compound & system & theory & remark & result \\
\hline
Si-doped InSb (F-43m, 9.0×10²⁰ cm⁻³, 6.25% of Sb sites substituted) & without spin-orbit coupling, r2SCAN+rVV10 cell size and shape kept as before doping, periodically spaced neutral dopants & r2SCAN meta-GGA & not checked against measurements & depth of the Fermi level below the VBM 0.300 eV; depth of EF below the CB edge 0.409 eV \\
diamond (Fd-3m) with B on 0.781% of the C sites (1.4×10²¹ cm⁻³) & periodic array of neutral dopants, at the undoped r2SCAN lattice, no spin-orbit coupling & TASK on r²SCAN geometries & not checked against measurements & depth of the Fermi level below the VBM (pristine host, same hole density, compensating jellium) 0.383 eV \\
P-doped ZnSe (F-43m, 6.9×10²⁰ cm⁻³, 3.12% of Se sites substituted) & neutral dopants arranged periodically, fixed undoped r2SCAN cell, without spin-orbit interaction & HSE06 on r²SCAN geometries & not checked against measurements & depth of the Fermi level below the VBM 0.127 eV; depth of EF below the CB edge 2.432 eV \\
InAlP2 (P-4m2) with Cd on 12.5% of the In sites (1.4×10²¹ cm⁻³) & ordered alloy, periodic array of neutral dopants, at the undoped r2SCAN lattice, no spin-orbit coupling & r2SCAN meta-GGA & not checked against measurements & depth of the Fermi level below the VBM (pristine host, same hole density, compensating jellium) 0.294 eV \\
cubic BN (F-43m) doped with Be on 3.12% of the B sites (2.7×10²¹ cm⁻³) & neutral dopants arranged periodically, fixed undoped r2SCAN cell, without spin-orbit interaction & HSE06 on r²SCAN geometries & not checked against measurements & E_VBM − EF (pristine host, rigid bands, equal hole concentration) 0.330 eV; Fermi-level DOS of the undoped crystal in the rigid-band approximation (RBA) at the same hole density p 1.2e+22 per eV per cm³ \\
Be-doped BP (F-43m, 3.12% of B sites substituted, 1.3×10²¹ cm⁻³) & neutral dopants arranged periodically, fixed undoped r2SCAN cell, without spin-orbit interaction & TASK on r²SCAN geometries & not checked against measurements & E_VBM − EF (pristine host, rigid bands, equal hole concentration) 0.405 eV; Fermi-level DOS of the undoped crystal in the rigid-band approximation (RBA) at the same hole density p 5.2e+21 per eV per cm³ \\
As-doped CdTe (F-43m, 2.3×10²⁰ cm⁻³, 1.56% of Te sites substituted) & without spin-orbit coupling, r2SCAN+rVV10 cell size and shape kept as before doping, periodically spaced neutral dopants & r2SCAN meta-GGA & not checked against measurements & E_VBM − EF (pristine host, rigid bands, equal hole concentration) 0.081 eV; Fermi-level DOS of the undoped crystal in the rigid-band approximation (RBA) at the same hole density p 4.3e+21 per eV per cm³ \\
C-doped GaP (F-43m, 6.25% of P sites substituted, 1.5×10²¹ cm⁻³) & neutral dopants arranged periodically, fixed undoped r2SCAN cell, without spin-orbit interaction & r2SCAN meta-GGA & not checked against measurements & depth of the Fermi level below the VBM (pristine host, same hole density, compensating jellium) 0.333 eV \\